At the r²SCAN level, tetragonal MgMn₂NSb in P4/mmm, #123 shows an energy of the lowest non-altermagnetic order relative to the lowest altermagnetic order of -70.1 meV per magnetic atom.
According to r²SCAN, CaPt3P2F2 in C2/m has a ΔHf of -1.8 eV atom⁻¹.
At the r²SCAN level, cubic Bi₄Lu₃Ni₃ in I4̄3d, #220 shows a K0 of 82 GPa.
According to r²SCAN, cubic SiYb₂ in Fm3̄m, #225 has a calculated density of 7.41 g/cm3 and a cohesive energy per atom of 3.47 eV atom⁻¹.
According to r2SCAN+rVV10, Ag4ZnS3 in P21 has a ΔHf of -0.3 eV atom⁻¹.
According to r²SCAN, triclinic Lu₂O₅Zr in P1̄, #2 has a ΔHf of -3.8 eV atom⁻¹.
According to r²SCAN, Mg3Fe13V8O32 in C2/m has a volume of 10 Å^3/atom.
At the HSE06 without dispersion (on r2SCAN+D4's structures) level, monoclinic S₅₃W₂₆ in Cm, #8 (scheme: MBD-FI, parts: layers) shows an E_exf (HSE06, no dispersion) of -3.3 meV/Å^2.
According to r²SCAN, tetragonal B₁₆CrTa₄V₁₃W₂ in I4/m, #87 has a shear modulus μ of 216.6 GPa and a modulus of elasticity in tension of 512 GPa.
According to r²SCAN, monoclinic Ga₂MgO₆Ti in P2/c, #13 has a calculated energy gap of 3.5 eV.
At the r²SCAN level, a (101̄4)-oriented rhombohedral Ge₂In₂Li₂Sr surface in R3̄m, #166 shows an E_vac − EF of 3.5 eV.
According to r2SCAN+rVV10, HgCd2BeTe4 in P-42m has a calculated density of 6.55 g/cm3, an energy relative to competing phases of 134 meV atom⁻¹ and a cohesive energy per atom of 2.44 eV atom⁻¹.